DFT results

1. hydrogen-terminated silicon (111) with one Si-H bond per top-layer atom, etch step (*Si)3Si• + Br2(g) → (*Si)3SiBr + Br(g) (the dangling bond taking Br from Br2), 1.15 nm² slab model: HSE06-D3(BJ)//r2SCAN+rVV10 with a CCSD(T) cluster correction (remark: not checked against measurements; its electronic state is in doubt) E_des of the gaseous product 0.25 eV
2. the aqueous cleavage of the Ga-O bond of GaF2(H2O)-OGa(OH)2(H2O) (a cluster model of Ga2O3) by acid hydrolysis with H3O⁺, 3 further explicit waters, etchant at 1 mol/L, hydrolysis: r2SCAN-D4/SMD//B3LYP-D4 (remark: this method missed its lab check; includes the metal's uptake of water; the metal may hold too few waters; forms with a further bridge, which can be much lower, were left out) G_rel of the reactant complex (RC) at 25 °C, with the infinitely separated reactants set to zero -33.3 kJ mol⁻¹, free energy barrier to Ga–O bond breaking measured from the isolated reactants at 25 °C 2.3 kJ mol⁻¹, G_rel of the product complex (25 °C, reference: infinitely separated reactants) -13.4 kJ mol⁻¹
3. gas-phase electron-impact dissociative ionization RhF(CO)2 + e⁻ → F⁺ + Rh(CO)2 + 2e⁻: PBE0-D3(BJ)//ωB97X-D3(BJ) (remark: not checked against measurements) thermochemical onset at 0 K 21.73 eV
4. gas-phase ion-pair formation e⁻ + MoO2Me → MoO2⁻ + CH3⁺ + e⁻: CCSD(T)//ωB97X-D3(BJ) (remark: not checked against measurements; some of this molecule's thresholds have a large triples correction) thermochemical onset at 0 K 10.76 eV
5. gas-phase reaction Ga(OEt)3 → GaH(OEt)2 + MeCHO: transition-state theory on ωB97M-V//PBE0-D3(BJ) (remark: not checked against measurements) log10 of the HPL rate constant k∞ in s⁻¹ at 200 °C -3.2, log10 of the HPL rate constant k∞ in s⁻¹ at 300 °C -0.2, log10 of the HPL rate constant k∞ in s⁻¹ at 400 °C 1.9
6. Si2N2O in Cmc21, No. 36, Sn hopping between interstitial positions, path: the lowest for long-range travel along one line, charge 0: r2SCAN (remark: a rival form or path lies close; not checked against measurements) Em(ΔV/V0 = -1.5%, hydrostatic strain) 1.154 eV, Em(ΔV/V0 = +1.5%, hydrostatic strain) 0.893 eV, diffusion barrier at -2% equibiaxial strain in the (001) plane 1.344 eV, diffusion barrier at +2% equibiaxial strain in the (001) plane 0.796 eV, hopping barrier at ε = -1% under uniaxial stress σ ∥ [100] 0.967 eV, hopping barrier at ε = +1% under uniaxial stress σ ∥ [100] 1.059 eV
7. amorphous In-Ga-Zn-O (In:Ga:Zn = 5:1:6), Zn atom (neighbours O at 1.97, 1.98 and 1.98 Å; H at 1.59 Å; nearest metal Zn at 2.84 Å; 1.59 Å from the defect) at an O vacancy holding one H (charge -1; as H on metal; the missing O was bonded to 2 In and 2 Zn; nearest metals In at 1.6 Å, In at 1.9 Å, In at 2.5 Å, Zn at 2.5 Å and Zn at 2.8 Å): HSE06 ΔSCF on r2SCAN geometries (remark: not checked against measurements; a learned potential made the glass; it may ionize in a larger cell; metals trap two of the electrons, and in HSE06 such forms are almost never as stable as charge +1; includes a lasting rearrangement of the glass; without the cell's charged background, about 0.2 eV higher per unit of positive charge) ΔEB(Zn 2p) with respect to the pristine-film Zn average -0.10 eV
8. gas-phase EI fragmentation pathway Mo(C4H6)(CO) + e⁻ → [Mo(C4H6)]⁺ + CO + 2e⁻, ligand: butadiene: r2SCAN-D4//ωB97X-D3(BJ) (remark: not checked against measurements) thermochemical onset at 0 K 8.10 eV